DFT results

Calculations on an Au-on-W substitution in WN (space group Pm3̄m) (Δμ_i ≤ 0 and vacancy E_f ≥ 0 as the only bounds on the rich limits, no limits from other compounds) with RPBE on r2SCAN geometries (remark: not checked against measurements) yield a heat of solution of bulk gold at the W-rich limit of 4.96 eV and a heat of solution of bulk gold at the N-rich limit of 4.49 eV. With RPBE on r2SCAN geometries, we obtain for W on Zr's site in ZrN (space group Fm-3m) (rich limits set by the pure elements or spontaneous vacancies, ignoring other compounds) (remark: not checked against measurements) a heat of solution of bulk tungsten at the Zr-rich limit of 3.31 eV and a heat of solution of bulk tungsten at the N-rich limit of 1.34 eV.